Crystal, Case, Method, Ti–Ga nearest-neighbour bond length for charge +2 [Å], Ti–Ga nearest-neighbour bond length for charge +1 [Å]
gallium antimonide-I, Ti_i center, hybrid DFT (HSE06), 2.76, 2.72